First-principles data

At the optB86b-vdW level, a neutral missing gold atom (V(Au)) in intermetallic Au2Cu2Sn (P4/mbm) (30 atoms/cell) shows a D(E) averaged from about 0.4 eV below to about 0.4 eV above E_F of 0.286 states/eV per atom.
At the HSE level, MgZrPdZn (F-43m) shows a D(E) averaged from about 0.4 eV below to about 0.4 eV above E_F of 0.411 states/eV per atom.
According to HSE, a neutral missing oxygen atom (V(O)) (site 3 of 5) in iron oxide (Fe9O10) (P-1) (38 atoms/cell) (remark: not the ground state) has a D(E) averaged from about 0.4 eV below to about 0.4 eV above E_F of 0.063 states/eV per atom, a spin polarization near the Fermi level of -95.16 %, a total spin magnetic moment of the cell of 74 Bohr magnetons and a maximum site-projected spin moment of 3.986 Bohr magnetons.
According to GGA-PBEsol, intermetallic Mn3PtNi4 (Cmmm) has a D(E) averaged from about 0.4 eV below to about 0.4 eV above E_F of 1.056 states/eV per atom, a spin polarization near the Fermi level of 29.73 %, a G_H of 78.48 GPa, a VRH Young's modulus of 207.0 GPa, a maximum site-projected spin moment of 3.344 Bohr magnetons and a Poisson's ratio (Hill) of 0.319.